A gallium–germanium defect pair (Ga<sub>Si</sub>–Ge<sub>Si</sub>) in α-quartz silica (space group P3<sub>2</sub>21) (charge +1, spin 1, about C1 symmetry) was studied in r2SCAN on HSE06 geometries, where its N↑ − N↓ summed over all Ga atoms equals -0.02 electrons, its N↑ − N↓ summed over all Ge atoms equals -0.01 electrons, its N↑ − N↓ summed over all O atoms equals 2.06 electrons and its N↑ − N↓ summed over all Si atoms equals -0.03 electrons. Within PBEsol on HSE06 geometries, a carbon–carbon defect pair (C<sub>O</sub>–C<sub>O</sub>) in ferroelectric orthorhombic hafnium oxide (charge +1, spin 1/2, on the O site with 4 Hf at a mean 2.18 Å and the O site with 4 Hf at a mean 2.18 Å, about C1 symmetry, nucleus: Hf with 6 O at 1.97 to 2.48 Å and 2 C at 2.27 to 2.29 Å, 2.27 Å from the atom with the most spin) (remark: the electron may be partly the host's own) is found to have a net unpaired spin inside the atomic Voronoi polyhedron of 0.103 electrons.